Task: estimate the r²SCAN+rVV10 result for Th3P4-type La3Se4.
Answer: elastic tensor component C11 110 GPa, elastic tensor component C12 53.5 GPa and elastic tensor component C44 27.1 GPa

Task: estimate the r²SCAN+U result for V2O3F2 [P-1].
Answer: elastic tensor component C11 149 GPa, elastic tensor component C12 57.4 GPa, elastic tensor component C13 39.4 GPa, elastic tensor component C22 168 GPa, elastic tensor component C23 31.7 GPa and elastic tensor component C33 245 GPa

Task: estimate the r²SCAN result for HfNb8 [C2/m].
Answer: elastic tensor component C46 -3.8 GPa

Task: estimate the r²SCAN+rVV10 result for Hf3TiTe8 [R-3m].
Answer: elastic tensor component C11 75.8 GPa, elastic tensor component C12 16.0 GPa, elastic tensor component C13 9.6 GPa, elastic tensor component C33 35.4 GPa, elastic tensor component C44 6.2 GPa and elastic tensor component C14 0.7 GPa

Q: What does r²SCAN give for Ca2Al2SiO7 [P21]?
A: The elastic tensor component C44 is 79.2 GPa, the elastic tensor component C55 is 43.2 GPa, the elastic tensor component C66 is 34.8 GPa, the elastic tensor component C15 is -0.3 GPa, the elastic tensor component C25 is 1.5 GPa and the elastic tensor component C35 is -3.6 GPa.

Q: What does r²SCAN+U give for manganese metagermanate [Pmma]?
A: The elastic tensor component C44 is 28.1 GPa, the elastic tensor component C55 is 60.5 GPa and the elastic tensor component C66 is 82.9 GPa.

Q: What does r²SCAN give for Sr2CaSn6 [C2/m]?
A: The elastic tensor component C44 is 17.5 GPa, the elastic tensor component C55 is 9.8 GPa, the elastic tensor component C66 is 13.3 GPa, the elastic tensor component C15 is -3.4 GPa, the elastic tensor component C25 is 3.9 GPa and the elastic tensor component C35 is 8.1 GPa.

Q: What does r²SCAN give for BaMg4Ag4 [I4/m]?
A: The elastic tensor component C11 is 55.3 GPa, the elastic tensor component C12 is 42.4 GPa, the elastic tensor component C13 is 24.5 GPa, the elastic tensor component C33 is 99.4 GPa, the elastic tensor component C44 is 11.1 GPa and the elastic tensor component C66 is 18.8 GPa.

Q: What does r²SCAN give for TiPd8Cu2 [C2/m]?
A: The elastic tensor component C46 is 5.2 GPa.

Q: What does r²SCAN+rVV10 give for Bi2MnS4 [Fd-3m]?
A: The elastic tensor component C11 is 85.7 GPa, the elastic tensor component C12 is 53.1 GPa and the elastic tensor component C44 is 22.9 GPa.

Q: What does r²SCAN give for CuMgO2 [P21/m]?
A: The elastic tensor component C11 is 247 GPa, the elastic tensor component C12 is 82.8 GPa, the elastic tensor component C13 is 88.9 GPa, the elastic tensor component C22 is 411 GPa, the elastic tensor component C23 is 94.7 GPa and the elastic tensor component C33 is 215 GPa.

Task: estimate the r²SCAN result for Sc5Ru6Si [Immm].
Answer: elastic tensor component C44 55.3 GPa, elastic tensor component C55 95.4 GPa and elastic tensor component C66 52.6 GPa

Task: estimate the r²SCAN+rVV10 result for aluminium thiophosphate [P222].
Answer: elastic tensor component C11 67.4 GPa, elastic tensor component C12 -0.4 GPa, elastic tensor component C13 6.7 GPa, elastic tensor component C22 67.8 GPa, elastic tensor component C23 7.2 GPa and elastic tensor component C33 11.7 GPa

Q: What does r²SCAN give for MnCo5 [Cmmm]?
A: The elastic tensor component C11 is 211 GPa, the elastic tensor component C12 is 180 GPa, the elastic tensor component C13 is 140 GPa, the elastic tensor component C22 is 214 GPa, the elastic tensor component C23 is 175 GPa and the elastic tensor component C33 is 213 GPa.

Task: estimate the r²SCAN+U+rVV10 result for cobalt(IV) oxide [C2/m].
Answer: elastic tensor component C11 363 GPa, elastic tensor component C12 116 GPa, elastic tensor component C13 22.9 GPa, elastic tensor component C22 292 GPa, elastic tensor component C23 19.6 GPa and elastic tensor component C33 49.8 GPa

Task: estimate the r²SCAN result for Mg3Ta2O8 [Cmce].
Answer: elastic tensor component C11 199 GPa, elastic tensor component C12 52.4 GPa, elastic tensor component C13 78.5 GPa, elastic tensor component C22 208 GPa, elastic tensor component C23 77.3 GPa and elastic tensor component C33 185 GPa

Task: estimate the r²SCAN result for NiPtP [P21/m].
Answer: elastic tensor component C44 86.2 GPa, elastic tensor component C55 68.0 GPa, elastic tensor component C66 72.6 GPa, elastic tensor component C15 61.3 GPa, elastic tensor component C25 11.3 GPa and elastic tensor component C35 41.7 GPa

Q: What does r²SCAN give for Hf3ZrIn2C2 [P3m1]?
A: The elastic tensor component C11 is 286 GPa, the elastic tensor component C12 is 67.3 GPa, the elastic tensor component C13 is 64.9 GPa, the elastic tensor component C33 is 255 GPa, the elastic tensor component C44 is 87.6 GPa and the elastic tensor component C14 is -1.3 GPa.

Q: What does r²SCAN give for Ag2Cr2SiS6 [C2/m]?
A: The elastic tensor component C46 is 2.6 GPa.

Q: What does r²SCAN give for Sc2CoNiGa4 [Amm2]?
A: The elastic tensor component C11 is 168 GPa, the elastic tensor component C12 is 113 GPa, the elastic tensor component C13 is 76.1 GPa, the elastic tensor component C22 is 203 GPa, the elastic tensor component C23 is 75.2 GPa and the elastic tensor component C33 is 183 GPa.

Task: estimate the r²SCAN result for Y2PdZn3 [Pmm2].
Answer: elastic tensor component C44 30.2 GPa, elastic tensor component C55 30.7 GPa and elastic tensor component C66 33.9 GPa

Q: What does r²SCAN+rVV10 give for BaSc2Bi2S [P4/mmm]?
A: The elastic tensor component C11 is 141 GPa, the elastic tensor component C12 is 18.9 GPa, the elastic tensor component C13 is 27.3 GPa, the elastic tensor component C33 is 57.3 GPa, the elastic tensor component C44 is 17.4 GPa and the elastic tensor component C66 is 33.3 GPa.

Q: What does r²SCAN give for Zn2Si2AsP3 [C2]?
A: The elastic tensor component C46 is 0.5 GPa.

Q: What does r²SCAN give for WN [Cm]?
A: The elastic tensor component C11 is 672 GPa, the elastic tensor component C12 is 244 GPa, the elastic tensor component C13 is 206 GPa, the elastic tensor component C22 is 589 GPa, the elastic tensor component C23 is 215 GPa and the elastic tensor component C33 is 662 GPa.